DFT results

We ran RPBE//rev-vdW-DF2 on an adlayer of acac on Al/Cu-terminated θ-CuAl2(101) (1.88 nm² cell, acac: acetylacetonate) (remark: not checked against measurements; at best metastable in rev-vdW-DF2; lies above a mixture of thinner and denser layers in rev-vdW-DF2) and found that its mean formation energy per adsorbate (2.7 per nm², against CH4(g), H2O(g) and H2(g)) is 5.60 eV.

We ran RPBE//rev-vdW-DF2 on an Al/Cu-terminated η2-CuAl(001) slab (axes b < c < a) with adsorbed CHC (A = 1.23 nm²) (remark: not checked against measurements; the surface itself rearranges; at best metastable in rev-vdW-DF2; may be far too high, as forms that rebuild the surface were set aside) and found that its mean formation energy per adsorbate (12.2 per nm², against CH4(g) and H2(g)) is 4.74 eV.

We ran RPBE//rev-vdW-DF2 on NH adsorbed on Ir(100) (A = 1.19 nm²) (remark: the surface itself rearranges; at best metastable in rev-vdW-DF2; a forced packing, past saturation) and found that its mean formation energy per adsorbate (14.3 per nm², against NH3(g) and H2(g)) is 1.16 eV.